Calculated properties

At the ωB97M-V/C-PCM//B3LYP-D4 level, aqueous H2O2/H3O⁺ oxidation of the In-As bond in the InAs model cluster In(OH)2(H2O)-AsH2 (3 further explicit waters, etchant at 1 mol/L, its parts already together, multistep oxidation) (remark: this method missed its lab check; includes the metal's uptake of water; the metal may hold too few waters) shows a Gibbs energy of the product complex relative to the separated reactants (25 °C) of -348.1 kJ/mol.

According to r2SCAN-D4/SMD//B3LYP-D4, the aqueous cleavage of the Sn-O bond of Sn(OH)3-OZn(OH)(H2O)2 (a cluster model of an oxide of In, Ga, Zn or Sn, such as IGZO or ITO) by H2O2 (keeping its O-O bond) (3 further explicit waters, etchant at 1 mol/L, a path on which the metal first binds the new group) (remark: this method missed its lab check; includes the metal's uptake of water; the metal may hold too few waters; forms with a further bridge, which can be much lower, were left out) has a Gibbs energy of the product complex relative to the separated reactants (25 °C) of -67.0 kJ/mol.

At the ωB97M-V/SMD//B3LYP-D4 level, the aqueous cleavage of the Si-Si bond of Si(GeH3)2(OH)-SiH3 (a cluster model of SiGe) by OH⁻ (3 further explicit waters, etchant at 1 mol/L, associative path) (remark: this method missed its lab check) shows a Gibbs energy of the product complex relative to the separated reactants (25 °C) of -100.5 kJ/mol.

At the ωB97M-V/SMD//B3LYP-D4 level, the aqueous cleavage of the Si-O bond of Si(OH)3-OAl(OH)3⁻ (a cluster model of a silicate of Al) by HF (3 further explicit waters, etchant at 1 mol/L, associative path) (remark: this method missed its lab check; includes the metal's uptake of water; the metal may hold too few waters; forms with a further bridge, which can be much lower, were left out) shows a Gibbs energy of the product complex relative to the separated reactants (25 °C) of 4.0 kJ/mol.

According to r2SCAN-D4/SMD//B3LYP-D4, Si-O bond breaking (Zr silicate cluster: Si(OH)3-OZr(OH)3, etchant: HF + H3O⁺, solvent: water) (3 further explicit waters, etchant at 1 mol/L, its parts already together, associative path) (remark: this method missed its lab check; includes the metal's uptake of water; the metal may hold too few waters; forms with a further bridge, which can be much lower, were left out) has a Gibbs energy of the product complex relative to the separated reactants (25 °C) of -63.5 kJ/mol.

At the PBE0-D3(BJ)/SMD//B3LYP-D4 level, the aqueous cleavage of the Si-O bond of Si(OH)3-OPO(OH)2 (a cluster model of phosphosilicate glass) by HF with H3O⁺ (3 further explicit waters, etchant at 1 mol/L, its parts already together, associative path) (remark: this method missed its lab check) shows a Gibbs energy of the product complex relative to the separated reactants (25 °C) of -31.6 kJ/mol.

At the PBE0-D3(BJ)/SMD//B3LYP-D4 level, H3O⁺-mediated Si–N hydrolysis in the SiN_x cluster model Si(NHSiH3)2(NH2)-NHSiH3 in aqueous acid (3 further explicit waters, etchant at 1 mol/L, associative path) (remark: this method missed its lab check) shows a Gibbs energy of the product complex relative to the separated reactants (25 °C) of -55.1 kJ/mol.

According to r2SCAN-D4/SMD//B3LYP-D4, OH⁻ attack on a Ge(SiH3)2F-SiH3 cluster representing SiGe with Ge–Si bond rupture in aqueous medium (3 further explicit waters, etchant at 1 mol/L, associative path) (remark: this method missed its lab check) has a Gibbs energy of the product complex relative to the separated reactants (25 °C) of -14.1 kJ/mol.